First-principles data

| formula | symmetry | case | method | remark | result |
|---|---|---|---|---|---|
| Ni₃Pd₃Cd₂ | P-6m2 | superlattice period 1 + 1 | DFT-r2SCAN | - | density 10.24 g/cm³; mean distance to the nearest neighbour 2.634 Å; lattice constant a 5.551 Å; lattice constant c 4.374 Å; mean distance from Pd to its 12 nearest neighbours 2.730 Å; mean distance from Ni to its 12 nearest neighbours 2.742 Å |
| CaUSi₄ | Pmma | superlattice period 2 + 2 | PET-OMat-S (machine-learned potential) | not the ground state | energy of formation -0.30 eV/atom |
| GaTeSiAs | - | sheet, parallel-stacked bilayer, Te on top of Si | BEEF-vdW | doubtful | ionization energy 5.61 eV |
| Co₈FeAg | P2/c | superlattice period 2 + 2 | DFT-r2SCAN | - | density of states within about 0.4 eV of the Fermi level 0.731 states/eV per atom; spin polarisation near the Fermi level -63.64 %; largest spin moment on one atom 2.976 μB |
| Pb₂HfZrO₆ | Amm2 | superlattice period 1 + 1 | DFT (LDA) | doubtful: it includes the strain energy of another functional's geometry | energy of formation -2.83 eV/atom |
| Cd₃Zn₃SeSTe₄ | Pm | superlattice period 1 + 1 | PET-MAD-S 1.6 (machine-learned potential) | - | elastic Debye temperature 200.0 K |
| HgCN₂ | R-3m | - | DFT-PBEsol | - | elastic constant C11 94.25 GPa; elastic constant C12 72.15 GPa; elastic constant C13 76.51 GPa; elastic constant C33 208.6 GPa; elastic constant C44 7.58 GPa; highest zone-centre vibration of the computed cell 1940 cm⁻¹ |
| Ag₄SiGeS₂Te₄ | Cm | superlattice period 2 + 2 | DFT-HSE06 | - | energy of formation -0.20 eV/atom |
| ZrTiS2 | Pmma | 1 + 1 superlattice | DFT-PBEsol | - | volume 15.8 Å³/atom |
| ordered Pd₂Te₀.₅S₀.₅ | P-6m2 | superlattice period 1 + 1 | DFT-HSE06 | - | energy of formation -0.26 eV/atom |
| Hf₂CoPd | Amm2 | - | DFT-r2SCAN | - | energy of formation -0.48 eV/atom |
| La₂PdPtGe₄ | Amm2 | superlattice period 1 + 1 | MACE-MPA-0 (machine-learned potential) | - | energy of formation -0.90 eV/atom |